Calculated properties

crystal & space group & case & theory & remark & result \\
\hline
monoclinic HfO2 & - & molybdenum in an interstitial position (Mo_i), charge +1, spin 1/2, about C1 symmetry, nucleus: O with 3 Hf at 2.03 to 2.12 Å, 2.93 Å from the atom with the most spin & PBEsol on HSE06 geometries & - & isotropic ¹⁷O hyperfine coupling a -17.2 MHz; axial ¹⁷O hyperfine coupling b (A∥ = a + 2b) -3.99 MHz; quadrupole coupling eQVzz/h of ¹⁷O 0.76 MHz; net spin on the atom (in its Voronoi cell) 0.036 electrons \\
neutral loss of H from rearranged gaseous SnHCl⁺ yielding the fragment ion SnCl⁺ & - & - & ωB97M-V//ωB97X-D3(BJ) & not checked against measurements & dissociation energy at 0 K 1.18 eV \\
the reactant complex of the gas-phase reaction HfCpCl3 + Si(OSiH3)3 → HfCpCl2 + SiCl(OSiH3)3 & - & doublet; second reactant: a molecular model of an E′ centre, which is a threefold Si with an unpaired electron; surface modeled: silica & ωB97X-D3(BJ) & - & entropy at 298 K and 1 bar relative to the separated reactants -237.3 J/(mol K); Hf-Si distance (additional bond between the two reactants) 2.94 Å; Hf-Si Mayer bond order (additional bond between the two reactants) 0.40; total Hirshfeld charge on the first reactant's atoms 0.05 e; net spin population on the first reactant's atoms 0.45 \\
first intermediate in the aqueous cleavage of the Ge-Ge bond of Ge(GeH3)(OH)2-GeH3 (a cluster model of germanium) by HF with HCl & - & 3 further explicit waters, etchant at 1 mol/L, its parts already together, associative path; at this point: adduct & B3LYP-D4/C-PCM & - & Ge-Ge distance (bond to the leaving group) 2.446 Å; Ge-F distance (new bond) 1.872 Å; angle between the new bond and the bond to the leaving group 100 degrees \\
Si32C16O48H32 supercell representing OSG (SiCOH) with one CH2 bridge per three oxygen bridges & - & one triplet O2 molecule & transition-state theory on r²SCAN on r²SCAN+rVV10 geometries & not checked against measurements; the glass is a bond-switching model; the search can miss sites where the gas takes an electron or reacts; uncertain by an order of magnitude or more; a real film may be far more permeable & log10 of the permeability in mol/(m s Pa) (dilute gas, 25 °C, median over 5 cells) -25.6; log10 of the permeability in mol/(m s Pa) (dilute gas, 200 °C, median over 5 cells) -21.5; log10 of the permeability in mol/(m s Pa) (dilute gas, 400 °C, median over 5 cells) -19.4 \\
cleavage of the HfI2–I bond in gas-phase HfI3 & - & - & B2GP-PLYP-D3(BJ)//ωB97X-D3(BJ) & not checked against measurements; includes a large, rough spin-orbit shift & bond dissociation energy at 0 K 3.81 eV \\
cubic diamond (C) & - & defect pair of a carbon interstitial and a carbon interstitial (C_i–C_i), C_2h configuration in charge state +1 & HSE06 at r²SCAN's lattice & the defect has a further local mode, which wasn't calculated & mean distance from C to 3 C neighbours (for the other of the defect's two C) 1.336 Å; mean distance from C to 3 C neighbours (for one of the defect's two C) 1.336 Å \\
Al(CH3)2Cl on Al/Sc-terminated Al3Sc(111) & - & - & rev-vdW-DF2 & some starts fell apart, so it may be short-lived & shortest bond from adsorbate Al to surface Al 2.93 Å; shortest bond from adsorbate Al to surface Sc 3.22 Å; shortest bond from adsorbate Cl to surface Sc 2.55 Å; Al-C bond length within the adsorbate 1.98 Å; Al-Cl bond length within the adsorbate 2.29 Å \\
parallel bilayer of PtS2 on H-MoTe2 midway between AbA BcA and AbA CaB stacking & - & stacking listed bottom to top, anions in uppercase, layers strained to a common in-plane lattice constant & optB86b-vdW & not checked against measurements; sensitive to the choice of valence shells & energy relative to AbA BcA stacking 36.64 meV per unit cell; interlayer spacing between the facing atomic planes 3.242 Å \\
α-quartz SiO2 & - & defect pair of carbon replacing oxygen and copper in an interstitial position (C_O–Cu_i), charge 0, spin 1/2, about C1 symmetry, nucleus: O with 2 Si at 1.60 to 1.65 Å, 2.79 Å from the atom with the most spin & HSE06 & - & isotropic ¹⁷O hyperfine coupling a -8.37 MHz; axial ¹⁷O hyperfine coupling b (A∥ = a + 2b) -1.99 MHz; quadrupole coupling eQVzz/h of ¹⁷O -5.33 MHz; field-gradient asymmetry η 0.27; net spin on the atom (in its Voronoi cell) 0.011 electrons; net s spin on the atom (in its PAW sphere) 0.001 electrons \\
the reactant complex of the gas-phase reaction Al(CH3)3 + cyclo[NHSiH2NHSiH2] → Al(NHSiH2NHSiH2CH3)(CH3)2 & - & singlet; second reactant: a molecular model of a silazane ring of two Si; surface modeled: silicon nitride & ωB97X-D3(BJ) & - & Al-C distance (bond that the reaction breaks) 1.98 Å; Al-C Mayer bond order (bond that the reaction breaks) 1.03; Si-N distance (bond that the reaction breaks) 1.79 Å; Si-N Mayer bond order (bond that the reaction breaks) 0.91; Al-N distance (bond that the reaction forms) 2.06 Å; Al-N Mayer bond order (bond that the reaction forms) 0.45 \\
an extra Cu atom in amorphous Zr2Al2O7 & - & mean over cells' lowest sites & r²SCAN+rVV10 on r²SCAN geometries & not checked against measurements; a learned potential made the glass & transition level above valence band (+2/+1) 1.75 eV \\
initially bare α-Al2O3(0001), after replacing 2.9 O per nm² by 2 F each & - & reaction O(surface) + F2(g) → 2 F(surface) + 1/2 O2(g), 1.37 nm² cell & HSE06//r²SCAN+rVV10 & not checked against measurements & mean reaction energy (from zero up to this coverage) -5.92 eV \\
defect complex V_O + 2 F near the heterointerface of an amorphous HfO2 film on amorphous In3GaZn2O8 & - & 2.9 Å from interface 1 on the amorphous In3GaZn2O8 side & r2SCAN & one site in one model; includes a wider rearrangement of the stack; a lower structure may be missing; not checked against measurements & passivation reaction energy (negative if exothermic) exchanging atoms with F2 molecules (Fermi level at mid-gap of amorphous In3GaZn2O8) -6.11 eV; passivation reaction energy (negative if exothermic) from 2 HF, releasing H2 (Fermi level at mid-gap of amorphous In3GaZn2O8) -0.47 eV \\
pristine (010) facet of Pnma NiSi (smallest lattice constant b) & - & O atom (bonded to 2 Si of the surface) of adsorbed atomic O, adsorption density 0.89 nm⁻² & PBEsol ΔSCF on r²SCAN+rVV10 geometries & its lab check passed, but had no case like this; the thin slab distorts; the surface is metastable, as it has a lower form; a bond of the surface opens & core-level O 1s binding energy (from the Fermi level, calibrated to one measured line) 530.55 eV \\
zinc-blende InP & F-43m & vacancy of In, charge 0, spin 1/2, about Cs symmetry, nucleus: P with 4 In at 2.54 to 2.60 Å, 2.6 Å from the atom with the most spin, mean of 2 alike & HSE06 & a lower, rearranged state exists; the state is in doubt; the isotropic part lacks core polarization & principal ³¹P hyperfine value (smallest in size) 154 MHz; principal ³¹P hyperfine value (middle in size) 157 MHz; principal ³¹P hyperfine value (largest in size) 205 MHz \\